Computed values

formula & space group & system & theory & remark & result \\
\hline
pristine (010) facet of Pnma NiSi (smallest lattice constant b) & - & surface Si atom (bonded to 6 Ni and Si, and to Mo of the adsorbate; 1.1 Å below the adsorbate-free surface's top heavy atom) beside intact adsorbed MoO2Cl2, at a coverage of 0.89/nm² & r2SCAN ΔSCF on r2SCAN+rVV10 geometries & its lab check passed, but had no case like this; the thin slab distorts; the surface is metastable, as it has a lower form & EB(Si 2p3/2) (EF = 0, calibrated to one experimental line) 99.50 eV; ΔEB(Si 2p3/2) relative to the substrate line -0.06 eV; initial-state contribution to the Si 2p3/2 core-level shift relative to the substrate peak -0.08 eV; core-hole screening contribution to the Si 2p3/2 BE shift relative to the substrate signal 0.02 eV \\
aqueous oxidation of the Si-Sb bond of SiH2(OH)-SbH2 (a cluster model of antimony-doped silicon) by H2O2 & - & 3 more waters included explicitly, 1 mol dm⁻³ etchant, oxidation proceeds stepwise & r2SCAN-D4/SMD//B3LYP-D4 & this method missed its lab check; the change with temperature is unreliable & log10 of the reaction rate per bond in 1/s from the Eyring equation at 80 °C with 1 M etchant 0.7 \\
bare GaSb(110) & - & reaction N (adatom) + Sb (top layer) → N (top layer) + Sb (adatom) (an adatom's exchange into the top layer), cell cross-section 1.58 nm² parallel to the surface & rev-vdW-DF2//r2SCAN+rVV10 & not checked against measurements; other bonds change too & energy of the products relative to the reactants 0.11 eV \\
amorphous Si3N4 with 4.3 NH2 and 4.3 NH per nm² & - & reaction N-H* + Hf(NMe2)4 → N-Hf(NMe2)3* + HNMe2 (Hf(NMe2)4 = tetrakis(dimethylamido)hafnium) at a full inhibitor layer of HCOOH (bound by HCOOH + NH2* → CHO2* + NH3; 4.3 per nm²), less one molecule per cell,, 1.16 nm² cell & ωB97M-V//r2SCAN+rVV10 & not checked against measurements; its edge-sharing tetrahedra may be unusually reactive; one patch of a glass that a learned potential made; the slab has a lower form & adsorbed-product state energy with respect to the isolated reactants -1.25 eV \\
bare (100)-oriented copper surface & - & ordered monolayer of the phosphonic acid C12H11O3P (R-PO(OH)2 → RPO3H* + ½ H2, R = biphenyl-4-yl) & rev-vdW-DF2 & not checked against measurements; a small difference, which magnifies errors & ΔE per added molecule (3.94 → 4.51 molecules/nm², ΔE < 0 favorable) -1.6 eV \\
bare W(110) & - & reaction HfCp(NMe2)3 → C11H22HfN3* + H* (by C-H scission; HfCp(NMe2)3 = (cyclopentadienyl)tris(dimethylamido)hafnium) at a full inhibitor layer of N,N-dimethylaniline (bound by PhNMe2 → C8H10N* + ½ H2; 2.0 per nm²), 1.48 nm² cell & optB88-vdW//r2SCAN+rVV10 & not checked against measurements & transition-state energy referenced to the reactants at infinite separation 0.65 eV; activation barrier relative to the adsorbed state 1.75 eV; shift of the transition-state energy by the inhibitor, inhibited less uninhibited surface, each at its best site 3.17 eV \\
the gas-phase ion-pair formation e⁻ + TaO2H → TaO2⁺ + H⁻ + e⁻ & - & - & ωB97M-V//ωB97X-D3(BJ) & not checked against measurements & reaction threshold energy from thermochemistry at 0 K 10.93 eV \\
RuAl & Pm-3m & interstitial H & DFT-r2SCAN & not checked against measurements & relative formation energy of H (most stable site = 0) under extreme Ru-rich conditions, at which a native defect forms at no energy cost 0.00 eV; relative formation energy of H (most stable site = 0) under extreme Al-rich conditions, at which a native defect forms at no energy cost 0.00 eV; formation energy relative to the most stable H site, at the midpoint of the chemical potential range 0.00 eV \\
bare a-InGaZnO4 & - & C atom (bonded to 2 H and 2 C) of intact adsorbed (3-dimethylaminopropyl)dimethylindium, at a coverage of 0.86/nm² & PBEsol ΔSCF on r2SCAN+rVV10 geometries & its lab check passed, but had no case like this; one small patch, and a learned potential made the glass; partly dissociated, with a bond stretched by over 18%; at best metastable, as a reacted form is lower & binding energy Eb of the carbon 1s level with respect to the vacuum level of the surface without adsorbates (calibrated to one measured line) 290.79 eV \\
2×1-reconstructed Si(100) with both atoms of each dimer terminated by one H apiece & - & reaction Si-H* + Hacac → Si-acac* + H2 (Hacac = acetylacetone (enol)), cell footprint 1.18 nm², gas pressure set to 10 Pa & transition-state theory on ωB97M-V//r2SCAN+rVV10 & r2SCAN+rVV10 missed its lab check on sticking probabilities; a higher saddle may lie on the way & Arrhenius Ea of the reaction from the adsorbed state at 250 °C 1.51 eV; decadic logarithm of the rate coefficient in s⁻¹ for reaction out of the adsorbed state at 250 °C -2.2; log10 of the reverse rate constant in s⁻¹ at 250 °C -4.6; log10 of the reaction probability at 250 °C -15.0 \\
Hf–O bond cleavage by HF in the hafnium silicate cluster model Hf(OH)3-OSi(OH)3 in aqueous solution & - & 1 M etchant, 3 more waters treated explicitly, bond from the metal to the incoming group forms first & ωB97M-V/SMD//B3LYP-D4 & this method missed its lab check; includes the metal's uptake of water; the metal may hold too few waters; forms with a further bridge, which can be much lower, were left out & relative Gibbs energy of the pre-reactive complex (25 °C, separated reactants as zero) -61.9 kJ mol⁻¹; activation free energy from the separated reactants to the first transition state (Hf–F bond formation) at 25 °C -5.2 kJ mol⁻¹; Gibbs free energy of the first intermediate (bond intact, new non-water ligand on the metal) relative to the separated reactants at 25 °C -90.2 kJ mol⁻¹; relative Gibbs energy of TS2 (2 H transfers, 25 °C, separated reactants = 0) -49.7 kJ mol⁻¹; G(INT2) − G(separated reactants) at 25 °C (bond intact, new non-aqua ligand on the metal) -56.9 kJ mol⁻¹; G(TS3, Hf-O breaking) − ΣG(isolated reactants) at 25 °C -25.8 kJ mol⁻¹ \\
gas-phase reaction P(NEt2)3 → P(NEt2)2 + NEt2 & - & - & a collision-limit estimate on r2SCAN-D4//PBE0-D3(BJ) & not checked against measurements & log₁₀ of the upper-bound high-pressure-limit rate coefficient in s⁻¹ at 200 °C -5.2; log₁₀ of the upper-bound high-pressure-limit rate coefficient in s⁻¹ at 300 °C -0.5; log₁₀ of the upper-bound high-pressure-limit rate coefficient in s⁻¹ at 400 °C 2.7 \\
GaN (wurtzite), Sc content 25% of cation sites & - & stress-free, Ga36Sc12N48 SQS supercell, one configuration & r2SCAN+rVV10 & - & average Bader charge of Ga 1.65 e; average Bader charge of Sc 1.90 e; average Bader charge of N -1.71 e \\
oxygen interstitial (O_i) in a-In-Ga-Zn-O with In:Ga:Zn = 2:1:1 & - & at a site where it rests at charge 0 as a peroxide ion, with O bonded to Ga at 1.87 Å, In at 2.22 Å, and O bonded to Zn at 2.12 Å, In at 2.13 Å, In at 2.50 Å, Fermi level at the conduction band minimum, against ½O2 & HISS & a learned potential made the glass; not checked against measurements, and a related check on crystals missed; one site in one model & formation energy of the defect in the 0 charge state 1.25 eV \\
heavily Al-doped Si3Ge (P-4m2) with 0.694% substitution on the Si sublattice (2.5×10²⁰ cm⁻³) & - & ordered alloy, periodic array of neutral dopants, site beside 2 Si and 2 Ge, at the undoped r2SCAN lattice, site symmetry mm2, no spin-orbit coupling & LAK on r2SCAN geometries & the same calculation in HSE06 missed its lab check; another form is close in energy, and other methods may prefer it & optical hole mass with EF shifted rigidly in the undoped host bands to give the same hole count 0.331 mₑ; unscreened plasma energy of the undoped host in the rigid-band approximation at the same hole concentration 1.02 eV \\
gas-phase reaction Ga(NMe2)2(OiPr) → Ga(NMe2)(OiPr) + NMe2 & - & - & PBE0-D3(BJ) & - & r(Ga-N), leaving ligand, reactant geometry 1.810 angstrom; Σ(Wiberg-Mayer bond orders) to the leaving ligand 0.92; compliance-based force constant of the bond that breaks 368 N/m; q_Bader(leaving ligand) in the reactant -0.54 e; electronic dissociation energy to unrelaxed fragments 303 kJ mol⁻¹ \\
tmeda adsorbed on Si-terminated NiSi2(111) & - & tmeda: tetramethylethylenediamine & rev-vdW-DF2 & this method missed its lab check on binding energies & Gibbs adsorption energy within the harmonic approximation at 200 °C and 10 Pa 0.02 eV; Gibbs adsorption energy within the harmonic approximation at 300 °C and 10 Pa 0.32 eV; Gibbs adsorption energy within the harmonic approximation at 400 °C and 10 Pa 0.62 eV \\
cleavage of adsorbed SiN(C(CH3)(NCH3))(CH3) into surface-bound N,N'-dimethylacetamidinate and Si* on the (10-15) face of ruthenium & - & Me-amd: N,N'-dimethylacetamidinate & r2SCAN+rVV10//rev-vdW-DF2 & not checked against measurements & reaction energy for separately adsorbed reactants and products -0.53 eV \\
Ni2Al3 intermetallic & P-3m1 & V_Al–H complex, energetically most favorable Al site, H adjacent to 1 Ni & PBEsol on rescaled r2SCAN geometries & not checked against measurements; includes the vacancy's move to another kind of site & interstitial H–vacancy binding energy without zero-point correction (positive = attractive) 0.79 eV; H–vacancy binding energy (relative to interstitial H, positive for attraction, with r2SCAN ZPE correction) 0.83 eV \\
cleavage of the GaF2–H bond in gas-phase GaHF2 & - & - & PBE0-D3(BJ)//ωB97X-D3(BJ) & not checked against measurements & BDE at 0 K 3.25 eV \\
wurtzite AlN co-doped with Mg (8.33% of cation sites) and Hf (8.33% of cation sites) & - & (0001) film, -3% biaxial strain, one Al40Mg4Hf4N48 SQS, single-domain & DFT (LDA) & not checked against measurements & stiffness tensor element c11 391 GPa; stiffness tensor element c12 182 GPa; stiffness tensor element c13 128 GPa; stiffness tensor element c33 376 GPa; stiffness tensor element c44 86 GPa \\
a free-standing (100) film of 8 cation layers cut from anatase (I41/amd) TiO2 & - & 2×1 cell, with 4 H2O taken up on each face per 72 Å² cell & r2SCAN+rVV10 & the same calculation in HSE06 missed its lab check; sensitive to the arrangement of H; the k-mesh can miss a band edge & ionization energy from the bulk VBM averaged over both surfaces 6.69 eV \\
amorphous Al2O3 surface bearing 7.2 OH per square nanometre & - & etch step *Al + *OH + HCl(g) → *Al-Cl + H2O(g) (HCl turning OH into H2O), simulation cell with a 1.11 nm² cross-section parallel to the surface & r2SCAN+rVV10 & one patch of a glass that a learned potential made; the saddle covers only a later part of the step; the surface is metastable, as it has a lower form & ZPE correction to Ea, referenced to the start of the path 0.09 eV; change in zero-point energy from the separated reactants to the transition state 0.15 eV \\
Al & Fm-3m & free-standing 0.69 nm thick (111) film, 3 atomic layers, with 7.3 O atoms/nm² adsorbed in an ordered layer on the top face & PBEsol on rescaled r2SCAN geometries & - & DOS(EF) normalised by the number of atoms in the conductor 0.389 states/(eV atom) \\